Simulation summary

Within WC, Mn₄GaAl₅ [#12] is found to have a magnetic moment per atom of 0.93 μB/atom.
A (110) film of RhNiCuGa (about 8 Å thick, with Mn for the outermost Cu) was studied in r2SCAN meta-GGA, where its magnetic moment per atom equals 0.57 μB/atom.
The (100) surface of iron(II) sulfate [#31] (film 11.9 angstroms in thickness) was studied in HISS (remark: not the ground state), where its magnetic moment per atom equals 0.67 μB/atom.
FeNi2O4 [Fd-3m] was studied in GGA-PBEsol (remark: doubtful: two programs disagree under PBEsol), where its magnetic moment per atom equals 0.00 μB/atom.
The (0001) surface of MnNi₃ [#194] (film 4.0 angstroms in thickness) was studied in PBEsol+SOC, where its magnetic moment per atom equals 1.40 μB/atom.
Tm₂Pd₂In [#127] was studied in MS-B86bl, where its magnetic moment per atom equals 0.64 μB/atom.
Within HSEsol, the (100) surface of Pt₄Ni₅ [#139] (film 11.7 angstroms in thickness) (remark: doubtful: the cells may be in different spin or electronic states, so their differences needn't come from the stated change) is found to have a magnetic moment per atom of 0.74 μB/atom.
Fe₂Co₃ [#166] was studied in r2SCAN meta-GGA, where its magnetic moment per atom equals 2.27 μB/atom.